| Formula | Space group | Case | Theory | Remark | Zero-phonon line energy E_ZPL for capture of an electron by the defect with charge +1 [eV] | Relaxation energy for electron capture in charge state +1 [eV] | Mean phonon energy Eph for capture of an electron by the +1 charge state [meV] | Lower-bound estimate of the Huang–Rhys parameter S for electron trapping in charge state +1 | Classical electron capture barrier for charge state +1 [eV] | Full width at half maximum of the emission band at room temperature for electron capture at charge +1 [eV] |
|---|---|---|---|---|---|---|---|---|---|---|
| MgZn7Se8 | F-43m | Fe on Zn's site, an ordered alloy, on the 24g site with 4 Se neighbours at a mean 2.46 Å | r²SCAN with HSE06 band edges | this method missed its lab check on levels | 1.67 | 0.22 | 27 | 8.1 | 2.41 | 0.26 |